Computed values

r²SCAN shifted to the HSE06 gap gives LiTlCaF$_6$ (P4$_2$nm, #102) a refractive index at 589 nm (across c) of 1.51 and a refractive index at 589 nm (along c) of 1.55. r²SCAN+U shifted to the HSE06 gap gives CsNiAsO4 (R-3) a refractive index at 589 nm (across c) of 1.78 and a refractive index at 589 nm (along c) of 1.75. r²SCAN+rVV10 shifted to the HSE06 gap gives Tl$_3$Er$_2$TmTe$_6$ (C2/m, #12) a refractive index at 589 nm (along b) of 3.44, a refractive index at 589 nm (along a) of 3.44 and a refractive index at 589 nm (perpendicular to the ab plane) of 3.53. r²SCAN+rVV10 shifted to the HSE06 gap predicts that Cu(AsF$_6$)$_2$ (copper(II) hexafluoroarsenate) (P$\bar{1}$, #2) has a refractive index at 589 nm (at 34° from c) of 1.45, a refractive index at 589 nm (at 23° from a) of 1.47 and a refractive index at 589 nm (at 31° from b) of 1.47. r²SCAN+rVV10 shifted to the HSE06 gap predicts that Ca$_2$SeCl$_2$ (R$\bar{3}$m, #166) has a refractive index at 589 nm (across c) of 1.95 and a refractive index at 589 nm (along c) of 1.90. r²SCAN shifted to the HSE06 gap predicts that CaZnOSe (Pnma, #62) has a refractive index at 589 nm (along a) of 2.19, a refractive index at 589 nm (along b) of 2.33 and a refractive index at 589 nm (along c) of 2.20. r²SCAN shifted to the HSE06 gap predicts that SrP$_5$ (P2$_1$, #4) has a refractive index at 589 nm (at 49° from a) of 2.92, a refractive index at 589 nm (at 35° from c) of 3.38 and a refractive index at 589 nm (along b) of 4.09. r²SCAN shifted to the HSE06 gap gives Ca(HF$_2$)$_2$ (calcium hydrogen difluoride) (Fddd, #70) a refractive index at 589 nm (along a) of 1.43, a refractive index at 589 nm (along b) of 1.41 and a refractive index at 589 nm (along c) of 1.37.